Calculated properties

Calculations on the [1-10] step on the (110) surface of rhodium (Fm-3m) (unreconstructed, one layer high, from the vicinal (3 3 -1) surface with terraces 5.7 Å wide) with DFT (PBEsol) (remark: the same calculation in r2SCAN+rVV10 missed its lab check; not converged with the slab's thickness or the k-mesh) yield a step energy per repeat unit along the edge of 6 meV and a step energy per unit length of 2.2 meV/Å.
Calculations on the F_O–Ba_Hf pair in monoclinic hafnium oxide (P2_1/c) (on the O site with 3 Hf neighbours at a mean 2.08 Å, net spin 1 μB at charge 0 and 0 μB at charge -1) with HISS (remark: one charge is never the lowest (negative U)) yield a ΔQ (0/-1) of 4.95 amu^½ Å and a maximum displacement of any atom between the q = 0 and q = -1 geometries of 0.30 angstrom.
With optB88-vdW//rev-vdW-DF2, we obtain for the decomposition of H2O2* to OOH* + H* on the (110) surface of molybdenum precovered with ethylbenzene at 1.7 molecules per square nanometer (1.75 nm² cell, PhEt: ethylbenzene) (remark: the same calculation in rev-vdW-DF2 missed its lab check on clean surfaces' barriers; the search may have missed a lower arrangement of the layer; only an estimate, as no saddle converged; a reactant or product has no intact minimum; the clean surface's cell may differ in width; the clean surface's value is doubtful) a transition-state energy relative to that on the clean surface, both referenced to the gas phase of 0.14 eV.
Calculations on polar orthorhombic Hf0.5Zr0.5O2 (space group Pca2_1) with 6.25% of the cations replaced by Sc and 6.25% by P (stress-free, one quasi-random Hf14Zr14Sc2P2O64 cell) with DFT (PBEsol) (remark: not checked against measurements; uncertain, as one strain is very soft) yield a Hill bulk modulus, B_H of 192 GPa and a G_VRH of 88 GPa.
Calculations on a surface Al atom (bonded to F and 3 N; 1.7 Å below the adsorbate-free surface's top heavy atom) beside intact adsorbed BCl3 on AlN(0001), with three F for every four top Al atoms (coverage 1.00 per nm²) with HSE06 ΔSCF on r2SCAN+rVV10 geometries (remark: its lab check passed, but had no case like this; the slab has an unscreened polarization field; the slab's own field lowers the top's lines by roughly 0.55 eV against the substrate's; its calibration, in a metal, may not carry over; a bond of the surface opens) yield an Al 2p3/2 core ionization energy (relative to the vacuum level of the surface with no adsorbate, calibrated using one experimental peak) of 79.73 eV.
With r2SCAN+rVV10, we obtain for polar orthorhombic (Pca21) HfO2 with La on 12.5% of the cation sites and compensating vacancies on 3.12% of the O sites ((001) film at +2% biaxial strain, one quasi-random Hf28La4O62 cell) (remark: the polar phase is strongly distorted) a volume per cation site of 35.46 Å³, a mean displacement of the anions along the polar axis from the cubic fluorite positions of 0.197 angstrom and an average in-plane stress (positive = tensile, negative = compressive) of 6.6 GPa.
Calculations on K on Ga's site in wurtzite GaN (P63mc) (charge 0, spin 1, about Cs symmetry, nucleus: N with 4 Ga at 1.93 to 1.96 Å, 2.83 Å from the atom with the most spin, mean of 2 alike) with r2SCAN on HSE06 geometries yield a ¹⁴N nuclear quadrupole coupling constant of -0.17 MHz and an integrated spin magnetization in the atom's Voronoi volume of 0.051 electrons.
With r2SCAN meta-GGA, we obtain for C interstitial near the polar-face interfaces of SiO2 on 4H-SiC, model 3 (5.4 Å into the 4H-SiC from interface 2, the C face, (000-1), of 4H-SiC against SiO2, bonded to 1 C + 2 Si at charge +2, bonded to 4 Si at charge -2) (remark: one site in one model; the same calculation in HSE06 missed its lab check) a (+2/+1) charge transition level above the VBM of 4H-SiC of 0.45 eV, a (+1/0) charge transition level above the VBM of 4H-SiC of 1.14 eV and a (0/-1) charge transition level above the VBM of 4H-SiC of 2.37 eV.
With HSE06 hybrid DFT, we obtain for a Ni_Ga center in GaAl3P4 (P-43m) (an ordered alloy) (remark: less sure for a partly filled d or f shell; this method missed its lab check) a transition level ε(0/−) measured from the VBM of 0.67 eV and a transition level ε(0/−) measured down from the CBM of 1.63 eV.
Calculations on Ca2Pt2Cd (Immm) ((011) top surface, current in that plane and perpendicular to [100], single crystal with fully diffuse surfaces) with r2SCAN + a Boltzmann size-effect model (remark: not checked against measurements; its bulk resistivity comes from a calculation that missed its lab check) yield a square-wire resistivity at 295 K and 5 nm linewidth of 45.6 μΩ cm, a square-wire resistivity at 295 K and 10 nm linewidth of 29.4 μΩ cm and a square-wire resistivity at 295 K and 20 nm linewidth of 21.0 μΩ cm.
Calculations on In_Hf near the a-HfO2/a-In3GaZn2O8 interface (5.6 Å into the amorphous HfO2 from interface 2, at a site bonded to 6 O, Fermi level at the VBM of amorphous In3GaZn2O8, against tetragonal In and hcp Hf) with r2SCAN meta-GGA (remark: one site in one model; not checked against measurements) yield an E^f (q = +1) of 6.96 eV, an E^f (q = 0) of 7.42 eV and an E^f (q = -1) of 7.77 eV.
With DFT (PBEsol), we obtain for rutile TiO2 with 1 Ti replaced by Zn and 1 by W in a supercell of 16 formula units (lowest arrangement found, stress-free, space group Fmm2, the ideal rutile cell's axes a ≤ b) (remark: not checked against measurements; its symmetry isn't settled; undoped rutile TiO2 comes out much too soft; includes local shifts around the defects) an avg. Ti polar shift ∥ a of 0.000 angstrom, a mean polar displacement Δ_Ti along b of 0.000 angstrom and an average c-axis polar displacement of titanium atoms of 0.013 angstrom.
Calculations on a vacancy of O next to interstitial H in alpha-quartz SiO2 (P3221) (net spin 0 μB at charge +3 and 1 μB at charge +2) with DD-r2SCAN (remark: one charge is never the lowest (negative U); the pair isn't bound at some charges; an unsure charge correction) yield a ΔQ (+3/+2) of 4.04 amu^½ Å and a maximum displacement of any atom between the q = +3 and q = +2 geometries of 0.39 angstrom.
Calculations on WOF4(ads) → WOF3(ads) + F(ads) on WSi2(112) (tetragonal, Si termination, H precoverage 7.2 nm⁻²) (1.24 nm² cell) with RPBE//rev-vdW-DF2 (remark: the barrier may be too high, as the path starts above the reactants' lowest state; the layer rearranges into a higher form than its reference, and a lower one may exist) yield a forward barrier E_a,fwd, referenced to the adsorbed reactant of 0.90 eV.
Calculations on a Cu_Zn center in zinc oxide (charge +1, 2 unpaired electrons) with DFT (PBEsol) (remark: its small supercell probably lowers the symmetry; from a small supercell, whose images affect the defect strongly; sensitive to a small gap between the defect's levels) yield a minimum principal value of the onsite force-constant tensor Φ_ii of the copper atom of 7.5 eV/Å², a Cu self-force constant in the principal direction of intermediate stiffness of 9.3 eV/Å² and a Cu self-force constant along the stiffest principal axis of 11.5 eV/Å².
Calculations on NF3 on hydroxylated β-Ga2O3(010) carrying 5.8 on-top and 5.8 bridging OH groups per square nanometre (coverage 0.73 per nm², intact) with ωB97M-V//r2SCAN+rVV10 (remark: not checked against measurements; at best metastable, as a reacted form is lower in r2SCAN+rVV10) yield an E_ads (negative for stable adsorption) of -0.34 eV.